Calculated properties

1. hexagonal pentatitanium trisilicide: optB86b-vdW N(E) within ~0.4 eV of E$_F$ 0.726 states/eV per atom